Simulation summary

HfRu (space group Cmmm), Au substituting for Ru, under -2% of biaxial strain in the (110) plane, 1 in 16 by GGA-PBEsol → a-axis length 4.448 angstrom, b-axis length 4.650 angstrom, c-axis length 3.145 angstrom, average bond length at the dopant site (14 nearest neighbors) 2.975 angstrom, relative change in mean atomic volume 0.736 %